{"compound": "orthorhombic Al₆Re", "space_group": "Cmcm, no. 63", "system": "0.2 at.% excess Re", "method": "PBEsol + dilute-defect thermodynamics", "remark": "the same calculation in r2SCAN missed its lab check on diffusion in compounds; a lower path may exist", "effective activation energy at 300 °C of diffusion by the Re interstitial, formation plus migration (along b) [eV]": 2.48}